Compound  Symmetry  System  Method  Remark  Result
Al2 C2 Ti3 W1  P3m1, No. 156  neutral W-on-Al antisite defect (next to 6 Al and 6 Ti), 32-atom cell, from the pure elements  DFT (r2SCAN)  -  energy of formation 2.16 eV
Ba3CrN3  P63/m  O substituting for N, 1 in 12  DFT (r2SCAN)  -  unit cell dimension a 8.299 Å; length of lattice vector c 5.459 Å; mean shortest interatomic distance from the doping site 1.866 Å; relative change in volume per atom -0.878 %
Zr2Pt2GaAl  P-6m2  neutral Al vacancy, 36-atom cell, from the pure elements  hybrid DFT (HSE06)  doubtful: it includes the strain energy of another functional's geometry  energy of formation 2.55 eV
SrZn2  P63/mmc  (10-10) surface, 10.0 Å film  SOGGA  -  DOS within ~0.2 eV of EF 0.648 states/eV per atom
CrRu2Zn  P4/mmm  -  DFT (r2SCAN)  -  atomic volume 13.0 Å³ per atom
B2 Ta1  P-3m1, No. 164  -  SCAN+rVV10  -  DOS within ~0.4 eV of EF 0.323 states/eV per atom
Ag1 Hg2 In1 S4  Cm, No. 8  (010) facet, 6.2 Å film  hybrid DFT (HSE06)  -  valence band maximum below the vacuum level 6.10 eV
NaO3  Imm2  -  DFT (LDA)  doubtful: it includes the strain energy of another functional's geometry  ΔHf -0.77 eV atom⁻¹